First-principles data

formula & space group & case & method & relative volume change [%] \\
\hline
AgCuGa$_{2}$O$_{4}$ & P-6m2, No. 187 & P = 1.5 GPa & HSE & -0.932 \\
ZrTiNi2Ge4 & P4mm & at 10 GPa & r²SCAN & -6.430 \\
SrBi2O6 & P-31m & at 12 GPa & r²SCAN & -11.73 \\
MgCdSeTe & R3m & at 2 GPa & r²SCAN & -4.131 \\